First-principles data

formula  system  method  remark  result
SiO2(101) (α-cristobalite, single SiOH: 4.9 nm⁻²)  Hf atom (in CH3Cl2HfO; bonded to O and 2 Cl, and to 2 O of the surface) of the adsorbed product of the step O-HfCl3* + MeOH → O-HfCl2(OMe)* + HCl (earlier: HfCl4 binds at O-H and loses Cl as HCl), coverage 0.61 per nm²  PBEsol ΔSCF on r2SCAN+rVV10 geometries  not checked against measurements; the product may have lower forms; less sure for a transition metal in a compound  ΔBE(Hf 4f7/2) vs. gas-phase HfCl4 (reference Hf bonded to 4 Cl) -1.47 eV
hydroxylated monoclinic HfO2(-111), with 2.3 terminal OH and 2.3 bridging OH per nm²  Hf atom (in C7H11HfN; bonded to N and 5 C, and to 4 O of the surface) of the adsorbed product of the step O-H* + O-Hf(C5H5)(NMe2)2* → (O)2Hf(C5H5)(NMe2)* + HNMe2 (earlier: HfCp(NMe2)3 binds at O-H and loses NMe2 as HNMe2), coverage 0.76 per nm²  HSE06 ΔSCF on r2SCAN+rVV10 geometries  not checked against measurements; the product may have lower forms; less sure for a transition metal in a compound  Hf 4f7/2 XPS chemical shift relative to hafnium bonded to 3 N and 5 C in gaseous cyclopentadienyl tris(dimethylamino)hafnium 0.38 eV